Computed values

At the r2SCAN meta-GGA level, Bi2Pt3Se2 in I213 (r2SCAN-relaxed structure) shows a product ρλ of resistivity and mean free path (constant mean free path) of 32.5 ×10⁻¹⁶ Ω m².
At the LAK level, PtLu2 in Pnma (geometry optimized at the r²SCAN level, axis convention b < a < c) shows a product ρλ of resistivity and mean free path (constant mean free path, along a) of 42.1 ×10⁻¹⁶ Ω m², a product ρλ of resistivity and mean free path (constant mean free path, along b) of 16.1 ×10⁻¹⁶ Ω m², a product ρλ of resistivity and mean free path (constant mean free path, along c) of 22.3 ×10⁻¹⁶ Ω m² and a product ρλ of resistivity and mean free path (constant mean free path, from the conductivity's mean over directions) of 23.0 ×10⁻¹⁶ Ω m².
At the r2SCAN with spin–orbit coupling level, CoLaSi3 in I4mm (r2SCAN-relaxed structure) shows a product ρλ of resistivity and mean free path (constant mean free path, along a) of 17.4 ×10⁻¹⁶ Ω m², a product ρλ of resistivity and mean free path (constant mean free path, along c) of 19.1 ×10⁻¹⁶ Ω m² and a product ρλ of resistivity and mean free path (constant mean free path, from the conductivity's mean over directions) of 17.9 ×10⁻¹⁶ Ω m².
At the LAK level, NiSi in Pmmn (a < b setting) (remark: not checked against measurements) shows a product ρλ of resistivity and mean free path (constant mean free path, along a) of 14.9 ×10⁻¹⁶ Ω m², a product ρλ of resistivity and mean free path (constant mean free path, along b) of 16.6 ×10⁻¹⁶ Ω m², a product ρλ of resistivity and mean free path (constant mean free path, along c) of 11.4 ×10⁻¹⁶ Ω m² and a product ρλ of resistivity and mean free path (constant mean free path, averaged over directions) of 13.9 ×10⁻¹⁶ Ω m².
According to r2SCAN with spin–orbit coupling, Pd3Ca2Sb4 in I4/mmm (r2SCAN-relaxed structure) has a product ρλ of resistivity and mean free path (constant mean free path, along a) of 15.2 ×10⁻¹⁶ Ω m², a product ρλ of resistivity and mean free path (constant mean free path, along c) of 101 ×10⁻¹⁶ Ω m² and a product ρλ of resistivity and mean free path (constant mean free path, from the conductivity's mean over directions) of 21.2 ×10⁻¹⁶ Ω m².
At the HSE06 hybrid DFT level, NiLuSi2 in Cmcm (r2SCAN-optimized geometry with lattice parameters a < c < b) shows a product ρλ of resistivity and mean free path (constant mean free path, along a) of 13.3 ×10⁻¹⁶ Ω m², a product ρλ of resistivity and mean free path (constant mean free path, along b) of 20.1 ×10⁻¹⁶ Ω m², a product ρλ of resistivity and mean free path (constant mean free path, along c) of 12.1 ×10⁻¹⁶ Ω m² and a product ρλ of resistivity and mean free path (constant mean free path, from the conductivity's mean over directions) of 14.4 ×10⁻¹⁶ Ω m².
According to DFT (PBEsol), NaTl-type GaLi (r2SCAN-relaxed structure) has a product ρλ of resistivity and mean free path (constant mean free path) of 40.8 ×10⁻¹⁶ Ω m².
At the LAK level, Sn4P3 in R-3m (r2SCAN-relaxed structure) shows a product ρλ of resistivity and mean free path (constant mean free path, along a) of 18.4 ×10⁻¹⁶ Ω m², a product ρλ of resistivity and mean free path (constant mean free path, along c) of 33.6 ×10⁻¹⁶ Ω m² and a product ρλ of resistivity and mean free path (constant mean free path, from the conductivity's mean over directions) of 21.7 ×10⁻¹⁶ Ω m².
At the HSE06 hybrid DFT level, L12 AlZr3 (r2SCAN-relaxed structure) shows a product ρλ of resistivity and mean free path (constant mean free path) of 14.6 ×10⁻¹⁶ Ω m².
According to HSE06 hybrid DFT, Cu5Ca in P6/mmm (remark: not checked against measurements) has a product ρλ of resistivity and mean free path (constant mean free path, along a) of 12.4 ×10⁻¹⁶ Ω m², a product ρλ of resistivity and mean free path (constant mean free path, along c) of 6.64 ×10⁻¹⁶ Ω m² and a product ρλ of resistivity and mean free path (constant mean free path, averaged over directions) of 9.62 ×10⁻¹⁶ Ω m².
According to r2SCAN with spin–orbit coupling, Pd2MgCa2 in Immm (remark: not checked against measurements) has a product ρλ of resistivity and mean free path (constant mean free path, along a) of 12.7 ×10⁻¹⁶ Ω m², a product ρλ of resistivity and mean free path (constant mean free path, along b) of 13.7 ×10⁻¹⁶ Ω m², a product ρλ of resistivity and mean free path (constant mean free path, along c) of 17.3 ×10⁻¹⁶ Ω m² and a product ρλ of resistivity and mean free path (constant mean free path, averaged over directions) of 14.4 ×10⁻¹⁶ Ω m².
According to LAK, NaCl-type YP (r2SCAN-relaxed structure) (remark: its Fermi surface is small, so slight doping could change this greatly) has a product ρλ of resistivity and mean free path (constant mean free path) of 196 ×10⁻¹⁶ Ω m².
At the r2SCAN meta-GGA level, V2La3N6 in I4/mmm (r2SCAN-relaxed structure) shows a product ρλ of resistivity and mean free path (constant mean free path, along a) of 22.0 ×10⁻¹⁶ Ω m², a product ρλ of resistivity and mean free path (constant mean free path, along c) of 213 ×10⁻¹⁶ Ω m² and a product ρλ of resistivity and mean free path (constant mean free path, from the conductivity's mean over directions) of 31.4 ×10⁻¹⁶ Ω m².
According to HSE06 hybrid DFT, Pt2YSi2 in P4/nmm (r2SCAN-relaxed structure) has a product ρλ of resistivity and mean free path (constant mean free path, along a) of 10.3 ×10⁻¹⁶ Ω m², a product ρλ of resistivity and mean free path (constant mean free path, along c) of 19.8 ×10⁻¹⁶ Ω m² and a product ρλ of resistivity and mean free path (constant mean free path, from the conductivity's mean over directions) of 12.3 ×10⁻¹⁶ Ω m².
According to HSE06 hybrid DFT, InPt5As in P4/mmm (r2SCAN-relaxed structure) has a product ρλ of resistivity and mean free path (constant mean free path, along a) of 55.0 ×10⁻¹⁶ Ω m², a product ρλ of resistivity and mean free path (constant mean free path, along c) of 34.8 ×10⁻¹⁶ Ω m² and a product ρλ of resistivity and mean free path (constant mean free path, from the conductivity's mean over directions) of 46.1 ×10⁻¹⁶ Ω m².
At the HSE06 hybrid DFT level, BeTa2 in I4/mcm (r2SCAN-relaxed structure) shows a product ρλ of resistivity and mean free path (constant mean free path, along a) of 15.5 ×10⁻¹⁶ Ω m², a product ρλ of resistivity and mean free path (constant mean free path, along c) of 10.3 ×10⁻¹⁶ Ω m² and a product ρλ of resistivity and mean free path (constant mean free path, from the conductivity's mean over directions) of 13.3 ×10⁻¹⁶ Ω m².
At the r2SCAN meta-GGA level, Pd5Ti3 in P4/mmm (r2SCAN-relaxed structure) (remark: the lattice has imaginary phonons at 295 K in one or more functionals) shows a product ρλ of resistivity and mean free path (constant mean free path, along a) of 11.2 ×10⁻¹⁶ Ω m², a product ρλ of resistivity and mean free path (constant mean free path, along c) of 29.6 ×10⁻¹⁶ Ω m² and a product ρλ of resistivity and mean free path (constant mean free path, from the conductivity's mean over directions) of 14.1 ×10⁻¹⁶ Ω m².
At the RPBE level, delta-HfN (remark: not checked against measurements; the phonons aren't converged) shows a product ρλ of resistivity and mean free path (constant mean free path) of 6.72 ×10⁻¹⁶ Ω m².
At the r2SCAN meta-GGA level, half-Heusler SnInLi (r2SCAN-relaxed structure) (remark: its Fermi surface is small, so slight doping could change this greatly) shows a product ρλ of resistivity and mean free path (constant mean free path) of 206 ×10⁻¹⁶ Ω m².
According to HSE06 hybrid DFT, Ca3Tl5 in Cmcm (r2SCAN structure, axes b < a < c) has a product ρλ of resistivity and mean free path (constant mean free path, along a) of 24.9 ×10⁻¹⁶ Ω m², a product ρλ of resistivity and mean free path (constant mean free path, along b) of 27.7 ×10⁻¹⁶ Ω m², a product ρλ of resistivity and mean free path (constant mean free path, along c) of 25.0 ×10⁻¹⁶ Ω m² and a product ρλ of resistivity and mean free path (constant mean free path, from the conductivity's mean over directions) of 25.8 ×10⁻¹⁶ Ω m².
At the LAK level, LuPd2Si2 in I4/mmm (r2SCAN structure) shows a product ρλ of resistivity and mean free path (constant mean free path, along a) of 14.4 ×10⁻¹⁶ Ω m², a product ρλ of resistivity and mean free path (constant mean free path, along c) of 7.51 ×10⁻¹⁶ Ω m² and a product ρλ of resistivity and mean free path (constant mean free path, from the conductivity's mean over directions) of 11.0 ×10⁻¹⁶ Ω m².
At the r2SCAN with spin–orbit coupling level, SrPtAs in P63/mmc (r2SCAN structure) shows a product ρλ of resistivity and mean free path (constant mean free path, along a) of 10.7 ×10⁻¹⁶ Ω m², a product ρλ of resistivity and mean free path (constant mean free path, along c) of 178 ×10⁻¹⁶ Ω m² and a product ρλ of resistivity and mean free path (constant mean free path, from the conductivity's mean over directions) of 15.6 ×10⁻¹⁶ Ω m².
According to r2SCAN with spin–orbit coupling, W2B in I4/mcm (r2SCAN-relaxed structure) (remark: the lattice has imaginary phonons at 295 K in one or more functionals) has a product ρλ of resistivity and mean free path (constant mean free path, along a) of 10.7 ×10⁻¹⁶ Ω m², a product ρλ of resistivity and mean free path (constant mean free path, along c) of 8.89 ×10⁻¹⁶ Ω m² and a product ρλ of resistivity and mean free path (constant mean free path, from the conductivity's mean over directions) of 10.0 ×10⁻¹⁶ Ω m².
At the r2SCAN meta-GGA level, Al2Ta3C in P4132 (r2SCAN-relaxed structure) shows a product ρλ of resistivity and mean free path (constant mean free path) of 33.9 ×10⁻¹⁶ Ω m².